DFT results

MS-PBEl gives Mo_V in hexagonal Nb2V3Rh in P6_3/mmc (5.56% Mo substitution) an electronic density of states near the Fermi level (within about 0.4 eV) of 1.027 states/eV per atom. r2SCAN gives Ta3Nb2CN4 in P3m1 an electronic density of states near the Fermi level (within about 0.4 eV) of 0.301 states/eV per atom. r2SCAN gives tetragonal Sc8Si in I4/mmm an electronic density of states near the Fermi level (within about 0.4 eV) of 1.506 states/eV per atom. r²SCAN+SOC predicts that Ge_C (site 3 of 7) in orthorhombic Hf4Nb2TiC7 in Imm2 (1 of 14 replaced) has an electronic density of states near the Fermi level (within about 0.4 eV) of 0.252 states/eV per atom.